Hg3Mn3Se4Te2 (P3m1) by MACE-MPA-0 (machine-learned potential) (remark: not the ground state) => elastic stiffness coefficient c44 11.35 GPa, ν_VRH 0.353, isotropic aggregate V_P 3.066 km s⁻¹, speed of sound (shear waves, polycrystal) 1.462 km s⁻¹, Θ_D (elastic) 156.0 K
CSi3Ta8 (P422) by DFT (r2SCAN) (remark: without LO-TO splitting) => highest optical phonon frequency at Γ 473 cm-1
S3Si2 (R-3m) by rev-vdW-DF2 => density of states within about 0.2 eV of the Fermi energy 0.204 states/eV per atom
AlGaMg (Imma) by PET-OMAD-S (machine-learned potential) => lowest optical phonon frequency at Γ (imaginary shown as negative) 58.98 cm-1
AgPdPt3 (C2/c) by DFT (PBEsol) => heat of formation 0.0 eV atom⁻¹
CuNiSi2Zr (I-4m2), +2.4% uniaxial strain along [100] by HISS => volume per atom 14 Å^3/atom
Se3Zr (P21/m), +3% biaxial strain in the (001) plane by rVV10 => ΔE vs. the undeformed cell 14.81 meV atom⁻¹, ⟨σ_∥⟩ (tension positive) 3.026 GPa
half-Heusler RhSbZr by DFT (r2SCAN) => bulk modulus B 149 GPa
InO4P (I41/amd) by DFT (PBEsol) => hole eff. mass (directional harmonic avg.) 3.809 m_0, VRH shear modulus G 62.06 GPa, Young's modulus (Voigt–Reuss–Hill average) 163.6 GPa, elastic stiffness coefficient c11 237.6 GPa, elastic stiffness coefficient c12 39.77 GPa, elastic stiffness coefficient c13 126.5 GPa
Mo5Si (Cmmm) by hybrid DFT (HSE06) => density of states within about 0.4 eV of the Fermi energy 0.631 states/eV per atom, highest phonon frequency at q = 0 for the cell used in the calculation 320.5 cm-1
AgGaTe2 (I-42d), +3% biaxial strain in the (110) plane by rev-vdW-DF2 => lowest optical phonon frequency at Γ (imaginary shown as negative) -43.69 cm-1
In3Ga5Se5S3 (P3m1), +0.75% biaxial strain in the (0001) plane by r²SCAN+D3(BJ) => cell length a 3.820 angstrom, lattice constant c 32.20 angstrom, crystal density 4.833 g/cm³, mean nearest-neighbour distance 2.482 angstrom, shortest bond length from Se to its first coordination sphere 2.475 angstrom, longest Se–neighbour distance in the first coordination sphere 2.597 angstrom
Pt2RhSc (P4/mmm) by DFT (PBEsol) => volume per atom 15 Å^3/atom
MoO2V (R-3m) by PBEsol+SOC => calculated band-gap energy 0.0 eV
Ag2BeGeS4 (I-42m), on the lattice of BeAg2SnS4 by DFT-LDA => calculated band-gap energy 0.4 eV
AgLiTe (Cmme) by MGGAC => hole eff. mass (directional harmonic avg.) 0.594 m_0
CsScTe2 (R-3m) by DFT (PBEsol) => volume per atom 34 Å^3/atom
Ca2O3Zn (Pnma) by DFT (PBEsol) => Θ_D (elastic) 533.9 K
Na3H2At (I4/mmm), +2% biaxial strain in the (001) plane, other dimensions held by DFT (r2SCAN) => mean nearest-neighbour distance 2.520 angstrom, shortest bond length from At to its first coordination sphere 3.306 angstrom, longest At–neighbour distance in the first coordination sphere 3.306 angstrom
Ag6CuNiIn4 (Cm) by hybrid DFT (HSE06) => calculated band-gap energy 0.0 eV
Br6F3Lu2Y (C2/m) by rVV10 => lowest optical phonon frequency at Γ (imaginary shown as negative) 40.22 cm-1
Al2As3In2Sb (Cm) by PET-OMat-S+D3(BJ) (machine-learned potential) => VRH shear modulus G 29.08 GPa, Young's modulus (Voigt–Reuss–Hill average) 74.75 GPa, ν_VRH 0.285, hardness (Vickers, empirical estimate) 4.391 GPa, isotropic aggregate V_P 4.466 km s⁻¹, speed of sound (shear waves, polycrystal) 2.447 km s⁻¹
O8SiSn6 (F-43m) by HISS (remark: without LO-TO splitting) => highest optical phonon frequency at Γ 856 cm-1
InGa5NPSb4 (Pmm2) by r²SCAN+D3(BJ) => calculated band-gap energy 0.0 eV